Simulation summary

formula	space group	case	theory	remark	result
In (indium metal)	#225	-	GGA-PBEsol	-	DOS near E_F (about ±0.2 eV) 0.451 states/eV per atom; mean Fermi speed 14.64 10⁵ m/s; stiffness matrix element C11 43.92 GPa; stiffness matrix element C12 44.72 GPa; stiffness matrix element C44 10.14 GPa
B20 NiSi	P213	-	GGA-PBEsol	-	DOS near E_F (about ±0.2 eV) 0.328 states/eV per atom
LiNbP2	R-3m	-	GGA-PBEsol	-	DOS near E_F (about ±0.2 eV) 0.402 states/eV per atom; mean Fermi speed 3.994 10⁵ m/s
ordered W0.25Mo0.75N	#164	-1.5% uniaxial strain along [0001]	GGA-PBE	-	DOS near E_F (about ±0.2 eV) 0.372 states/eV per atom
Zr3PtSi4	#6	-	GGA-PBEsol	-	DOS near E_F (about ±0.2 eV) 0.498 states/eV per atom
Hf3NbN4	#65	-	r²SCAN	-	DOS near E_F (about ±0.2 eV) 0.346 states/eV per atom
RuCuAl2	#67	-2.4% uniaxial strain along [100]	WC	-	DOS near E_F (about ±0.2 eV) 0.439 states/eV per atom
Ag3BO3 (silver(I) orthoborate)	#155	+2.4% uniaxial strain along [0001]	GGA-PBEsol	doubtful: the average over energy may be far from the value at the Fermi level itself, and can even change the other way	DOS near E_F (about ±0.2 eV) 0.254 states/eV per atom
ordered K0.5Rb0.5CuF3	#225	-	GGA-PBEsol	-	DOS near E_F (about ±0.2 eV) 0.328 states/eV per atom
CaCuAlSb2	#156	-0.75% biaxial strain in the (0001) plane	AM05	-	DOS near E_F (about ±0.2 eV) 0.117 states/eV per atom
WGeO4	#119	-	RPBE	-	DOS near E_F (about ±0.2 eV) 0.106 states/eV per atom
RuPtPdNi	Pmmm	on the lattice of FePtPdNi	GGA-PBEsol	-	DOS near E_F (about ±0.2 eV) 1.519 states/eV per atom; maximum atom-resolved spin moment 0.000 Bohr magnetons